Simulation summary

With WC, we obtain for lithium stannate (space group #65) a bulk modulus B0 of 110 GPa.